transition-state theory with Eckart tunneling on ωB97M-V//ωB97X-D3(BJ) run on the gas-phase abstraction SiCl(CH3)3 + Cl → SiCl(CH2)(CH3)2 + HCl finished: common logarithm of the limiting high-pressure reaction probability per collision at 100 °C = -1.7, common logarithm of the limiting high-pressure reaction probability per collision at 200 °C = -1.8, common logarithm of the limiting high-pressure reaction probability per collision at 300 °C = -1.9, common logarithm of the limiting high-pressure reaction probability per collision at 400 °C = -2.0
optB86b-vdW on r2SCAN geometries run on TiSi (No. 62), Cr diffusing by the vacancy mechanism, on Ti's site, paired with a vacancy of Ti, axes b < c < a (remark: not checked against measurements) finished: vacancy–solute binding energy, positive for attraction = 0.25 eV